Within GGA-PBEsol, ZnLa2O4 (space group C2/m, #12) is found to have an E_f of -2.9 eV per atom.
ThAu2Si2 (space group I4/mmm) was studied in MS0 (remark: doubtful: it includes the strain energy of another functional's geometry), where its E_f equals -0.5 eV per atom.
the ScS(10-10) surface (space group P63/mmc, #194) (12.3 Å thin film) was studied in SCAN+rVV10 (remark: doubtful: it includes the strain energy of another functional's geometry), where its γ_surf equals 1.1 J/m².
Bi2SbTe (space group R-3m, #166) was studied in GGA-PBEsol, where its mean density of states in a window of roughly ±0.2 eV centred on EF equals 0.655 states/eV per atom, its average band velocity magnitude at EF equals 10.01 10⁵ m/s, its Hill shear modulus equals 16.86 GPa, its aggregate Young's modulus Y (VRH) equals 45.92 GPa, its elastic stiffness constant C11 equals 86.43 GPa and its elastic stiffness constant C12 equals 41.49 GPa.
Cd substituting for In in Sr3InO (space group Pm-3m) (1 in 8) was studied in r2SCAN meta-GGA, where its mean density of states in a window of roughly ±0.4 eV centred on EF equals 0.621 states/eV per atom.
Within r2SCAN+rVV10, Bi substituting for Se (3-fold site) in Sr2GeSe4 (space group Ama2) (1 in 16) is found to have a net spin magnetic moment per cell of 1 μB and a maximum atom-resolved spin moment of 0.307 μB.
GaZnBa (space group P-6m2, #187) was studied in optB88-vdW, where its mean density of states in a window of roughly ±0.4 eV centred on EF equals 0.840 states/eV per atom.
The (100) surface of V5Ge (space group Cmmm) (4.1 Å film) was studied in HSE06 hybrid DFT (remark: doubtful: it includes the strain energy of another functional's geometry), where its γ_surf equals 2.5 J/m².
Within r2SCAN meta-GGA, W substituting for Hf in CrHfCN (space group P4/mmm) (1 in 8) is found to have a mean density of states in a window of roughly ±0.4 eV centred on EF of 0.234 states/eV per atom, a net spin magnetic moment per cell of 0.000 μB and a maximum atom-resolved spin moment of 2.607 μB.
A (101) film of Sc5Pd4Al (about 10 Å thick ({510} on the underlying cubic axes), with Ni for the outermost Pd) was studied in HSE06 hybrid DFT, where its workfunction equals 3.7 eV.
A neutral Ga antisite on the Co site in GaCo2AgF8 (space group Cmmm, #65) (24-atom cell, μi = μi(pure element)) was studied in r2SCAN meta-GGA (remark: not the ground state), where its energy of formation equals -0.3 eV.
Within r2SCAN meta-GGA, Ag6Pd2Mg (space group C2/m, #12) is found to have a calculated band gap of 0.0 eV.
the Li2O(101) surface (space group P42/mnm, #136) (12.4 Å thin film) was studied in HSE06 hybrid DFT, where its γ_surf equals 0.9 J/m².
The (11-20) surface of ScInSe2 (space group R3m) (9.6 Å film) was studied in HISS+SOC, where its E_vac − E_VBM equals 5.2 eV.
Within HSE06 hybrid DFT, Ir3Al4 (space group R-3m) is found to have a mean density of states in a window of roughly ±0.2 eV centred on EF of 0.366 states/eV per atom.
Within r2SCAN meta-GGA, Ti-site Hf (next to 4 Cu and 4 Ru) in CuRu3Ti4 (space group Pmmm, #47) (1/16 substitution) is found to have a mean density of states in a window of roughly ±0.4 eV centred on EF of 0.566 states/eV per atom.
Al8Pt5Ru3 (space group Pm-3m, #221) was studied in GGA-PBEsol, where its ν (Hill average) equals 0.395.
W-site Mn in D019 Ir3W (doped with 25% manganese) was studied in PBEsol+SOC, where its mean density of states in a window of roughly ±0.4 eV centred on EF equals 0.652 states/eV per atom, its net spin magnetic moment per cell equals 3.11 μB, its maximum atom-resolved spin moment equals 3.050 μB and its maximum magnitude of the site-projected orbital moment equals 0.165 μB.
Fe3CoPdNi3 (space group Pmm2) was studied in GGA-PBEsol, where its volume per atom equals 11 Å3/atom.
Within r2SCAN meta-GGA, Al substituting for V in tetragonal LaVO4 (space group I41/amd) (1 in 8) is found to have an a of 7.458 Å, a cell length c of 6.568 Å, a mean dopant-site bond length (CN = 4) of 1.752 Å and a change in average atomic volume of 0.138 %.
Within GGA-PBEsol, the (110) surface of FePt4 (space group I4/m) (13.0 Å film) is found to have a workfunction of 5.3 eV.
A neutral Li interstitial in NiHgF6 (space group R-3) (32-atom cell) was studied in PBEsol+U, where its net spin magnetic moment per cell equals 1 μB and its maximum atom-resolved spin moment equals 0.492 μB.
Neutral C at an interstitial site in Al3Ru4B2 (space group P4/mmm, #123) (supercell size: 36 atoms) was studied in HSE06 hybrid DFT, where its mean density of states in a window of roughly ±0.4 eV centred on EF equals 0.146 states/eV per atom.
the YLa4Mg3(110) surface (space group P4/mmm, #123) (5.4 Å thin film) was studied in vdW-DF-cx, where its calculated band gap equals 0.0 eV.
Within HSE06 hybrid DFT, Zn substituting for Bi (site 2 of 2) in Ge2Bi2Te5 (space group R3m) (1 in 8) is found to have a calculated widest band gap in the vicinity of the Fermi level of 0.583 eV and a calculated highest occupied to lowest unoccupied eigenvalue gap of 0.000 eV.
Within GGA-PBEsol, Pd-site Fe (site 1 of 3) in NiPd3 (space group C2/m, #12) (1/24 substitution) is found to have a mean density of states in a window of roughly ±0.4 eV centred on EF of 1.428 states/eV per atom, a spin polarisation of the electronic states near the Fermi level of -39.70 %, a net spin magnetic moment per cell of 16.2 μB and a maximum atom-resolved spin moment of 3.233 μB.
Within GGA-PBEsol, the CuAg4(110) surface (space group C2/c, #15) (8.7 Å thin film) is found to have a calculated band gap of 0.0 eV.
Within PET-MAD-S 1.6 (machine-learned potential), the Ga2Mo3VC2(11-20) surface (space group P3m1, #156) (7.5 Å thin film) is found to have a γ_surf of 2.5 J/m².
Within HISS, O-site F in FeC6N6H8O2 (space group C2/m, #12) (1/4 substitution) is found to have a calculated highest occupied to lowest unoccupied eigenvalue gap of 1.171 eV, a net spin magnetic moment per cell of 7 μB and a maximum atom-resolved spin moment of 3.641 μB.
Within HSE06 hybrid DFT, Sr2LaO3 (space group C2/m) is found to have a calculated band gap of 0.0 eV.
Within SevenNet-l3i5 (machine-learned potential), W3V2Ta (space group P4/mmm, #123) is found to have an E_f of -0.2 eV per atom.
The (110) surface of MgZrIrIn (space group F-43m) (6.9 Å film) was studied in r2SCAN meta-GGA, where its workfunction equals 3.9 eV.